Calculated properties

orthorhombic Bi4Y5Te in Immm, #71 / r2SCAN+rVV10 / avg. Bader charge (Y) 1.70 e / avg. Bader charge (Bi) -1.75 e / avg. Bader charge (Te) -1.49 e
monoclinic Pt3MoW in C2/m, #12 / r²SCAN / avg. Bader charge (W) 1.04 e / avg. Bader charge (Mo) 0.87 e / avg. Bader charge (Pt) -0.64 e
trigonal Ca2KCs3F9 in P-3m1, #164 / r²SCAN / avg. Bader charge (Cs) 0.92 e / avg. Bader charge (K) 0.88 e / avg. Bader charge (Ca) 1.66 e / avg. Bader charge (F) -0.77 e
orthorhombic BiAl2Ca6 in Immm, #71 / r²SCAN / avg. Bader charge (Ca) 1.14 e / avg. Bader charge (Al) -2.15 e / avg. Bader charge (Bi) -2.20 e
tetragonal Ni3P (trinickel phosphide) in P4_2/n, #86 / r²SCAN / avg. Bader charge (Ni) 0.14 e / avg. Bader charge (P) -0.41 e
monoclinic RuLa4N in C2/m, #12 / r2SCAN+rVV10 / avg. Bader charge (La) 0.90 e / avg. Bader charge (Ru) -1.83 e / avg. Bader charge (N) -1.79 e
La6GeN4 in Cmcm / r²SCAN / avg. Bader charge (La) 1.52 e / avg. Bader charge (Ge) -1.78 e / avg. Bader charge (N) -1.83 e
PdRhGeO6 in P42nm / r²SCAN / avg. Bader charge (Pd) 1.60 e / avg. Bader charge (Rh) 1.74 e / avg. Bader charge (Ge) 2.56 e / avg. Bader charge (O) -0.98 e
triclinic InVO5P in P-1, #2 / r2SCAN+U / avg. Bader charge (In) 1.43 e / avg. Bader charge (V) 2.02 e / avg. Bader charge (P) 3.88 e / avg. Bader charge (O) -1.47 e
cubic Co3ScC in Pm-3m, #221 / r²SCAN / avg. Bader charge (Sc) 1.56 e / avg. Bader charge (Co) -0.08 e / avg. Bader charge (C) -1.33 e
tetragonal Al4Ga2RhLa in P4/mmm, #123 / r²SCAN / avg. Bader charge (La) 1.41 e / avg. Bader charge (Rh) -4.06 e / avg. Bader charge (Ga) -1.74 e / avg. Bader charge (Al) 1.53 e
triclinic RuTa2Te4 in P-1, #2 / r2SCAN+rVV10 / avg. Bader charge (Ru) -0.34 e / avg. Bader charge (Ta) 1.19 e / avg. Bader charge (Te) -0.51 e